{"compound": "orthorhombic RuCo4Ag3", "space_group": "Pmmm, no. 47", "method": "DFT-PBEsol", "computed bandgap energy [eV]": 0.00}